DFT results

Compound; Space group; Theory; Remark; Formation energy from the elements [eV per atom]
orthorhombic VCr3; Immm, No. 71; revTPSS; doubtful: it includes the strain energy of another functional's geometry; -0.04
orthorhombic V2CN; Amm2, No. 38; DFT-HSE06; -; -0.60
tetragonal HfRh2Fe; P4/mmm, No. 123; DFT-PBEsol; not the ground state; -0.52
V2NiSi2; Immm; DFT (LDA); -; -0.56
Nb4CuGa; I422; DFT-r2SCAN; -; -0.14
BaSr2Ca3As6; R32; PET-MAD-S 1.6+D3(BJ) (machine-learned potential); -; -1.31
tetragonal AgCo2Al3; P4/mmm, No. 123; MS2; doubtful: it includes the strain energy of another functional's geometry; -0.45
orthorhombic Zr2MgAl; Cmmm, No. 65; PET-OMAD-S (machine-learned potential); -; -0.19
tetragonal Hf2V2CN3; P4/mmm, No. 123; DFT-r2SCAN; doubtful; -1.36
trigonal ZrTa5C6; P-3m1, No. 164; PET-OMat-S (machine-learned potential); -; -0.70
cubic NbMo2; Fd-3m, No. 227; DFT-HSE06; -; 0.10
orthorhombic CsK2Bi; Immm, No. 71; DFT (LDA); -; -0.56
La4Ti4SiGeO18; Cm; BEEF-vdW; -; -3.18
monoclinic ordered Hf0.5Zr0.5SnS4; C2/m, No. 12; mBEEF; doubtful: it includes the strain energy of another functional's geometry; -1.01
BeMn3Te4; P3m1; SevenNet-0 (machine-learned potential); not the ground state; -0.15
CaAuB; P-6m2; r²SCAN+rVV10; -; -0.17